Within transition-state theory on r2SCAN+rVV10, MoO2Cl2 adsorbed on a full inhibitor layer of aniline (bound by aniline → C6H6N* + ½ H2; 3.0 per nm²), less one molecule per cell, on bare Rh(111) (0.99 nm² cell) (remark: not checked against measurements; r2SCAN+rVV10's magnetism here may be an artefact; with estimated vibrations) is found to have an Arrhenius activation energy for molecular desorption (400 °C) of 2.64 eV, a base-10 logarithm of the Arrhenius A factor for non-dissociative desorption in s⁻¹ at 400 °C of 17.1, a common logarithm of k_des in s⁻¹ for the molecularly adsorbed species leaving intact at 250 °C of -8.4, a common logarithm of k_des in s⁻¹ for the molecularly adsorbed species leaving intact at 400 °C of -2.7 and a common logarithm of k_des in s⁻¹ for the molecularly adsorbed species leaving intact at 550 °C of 0.9. Within transition-state theory on rev-vdW-DF2//r2SCAN+rVV10, tetrakis(ethylmethylamido)hafnium adsorbed on amorphous InGaZnO4 with 6.9 OH per nm² (2.33 nm² cell) (remark: not checked against measurements; includes a rearrangement of the surface; one patch of a glass that a learned potential made; the adsorbed molecule has a nearly broken bond; the slab has a lower form) is found to have an Arrhenius activation energy for molecular desorption (250 °C) of 2.12 eV, a common logarithm of k_des in s⁻¹ for the molecularly adsorbed species leaving intact at 150 °C of -3.0, a common logarithm of k_des in s⁻¹ for the molecularly adsorbed species leaving intact at 250 °C of 1.9, a common logarithm of k_des in s⁻¹ for the molecularly adsorbed species leaving intact at 350 °C of 5.2 and a common logarithm of k_des in s⁻¹ for the molecularly adsorbed species leaving intact at 450 °C of 7.5.